At the DFT (LDA) level, the (10-10) face of Zn$_{2}$Al$_{3}$ (P-3m1) (9.7 Å film) shows an electron work function of 4.3 eV.
At the DFT (LDA) level, the (0001) face of VRh$_{3}$ (P6$_{3}$/mmc) (10.7 Å film) shows an electron work function of 5.1 eV.
At the DFT (LDA) level, the (110) face of NbW$_{4}$ (C2/m) (12.7 Å film) shows an electron work function of 4.7 eV.
At the DFT (LDA) level, the (0001) face of Co$_{2}$AlGe$_{2}$ (P-3m1) (4.7 Å film) shows an electron work function of 5.1 eV.
According to DFT (LDA), the (100) surface of CaP3 (C2/m) (7.9 Å film) has an electron work function of 4.3 eV.
At the HSE03 level, the (010) face of ScInGa$_{2}$N$_{4}$ (C2/m) (4.7 Å film) shows an electron work function of 4.6 eV.
At the DFT-PBEsol level, a film, in (001) orientation, of TiPtAu (about 8 Å thick (on the ordered crystal's own axes), with Cu for the outermost Au) shows an electron work function of 4.8 eV.
According to DFT-PBEsol, the (101) face of CaLa$_{2}$Cu$_{2}$O$_{6}$ (I4/mmm) (3.7 Å film) has an electron work function of 5.0 eV.
According to rVV10, a sheet of YCuMnTe3 (Cmcm) (1 layer) (remark: doubtful) has an electron work function of 4.6 eV.
At the DFT-r2SCAN level, the (110) face of Au$_{5}$Zn$_{4}$Al (P4/mmm) (6.7 Å film) shows an electron work function of 4.7 eV.
At the HSE03 level, the (110) face of Ba$_{2}$Ca$_{3}$Ag$_{2}$ (C2/m) (8.4 Å film) shows an electron work function of 2.6 eV.
At the DFT-HSE06 level, the (001) face of face-centered cubic Pt (9.8 Å film) shows an electron work function of 5.8 eV. Experiment gives Pt (Fm-3m) a work function of 5.3 eV (electrode metal).
According to DFT-r2SCAN, the (100) face of Al$_{3}$B$_{2}$As$_{5}$ (I-4m2) (5.6 Å film) has an electron work function of 4.9 eV.
According to DFT-r2SCAN, a (10-10) film of CaZnPb (about 12 Å thick, with Hg for the outermost Zn) has an electron work function of 4.3 eV.
At the DFT-r2SCAN level, the (110) face of Sc$_{2}$FeAg (P4/mmm) (8.8 Å film) (remark: doubtful) shows an electron work function of 3.8 eV.
At the BEEF-vdW level, the (110) face of ScTe (P4/nmm) (11.3 Å film) shows an electron work function of 3.7 eV.